With PET-MAD-S 1.6 (machine-learned potential), we obtain for ordered Hf₂Zr₀.₅Ti₀.₅N in C2/m an energy of mixing from Hf2TiN and Hf2ZrN in the Immm structure of 20.70 meV/atom.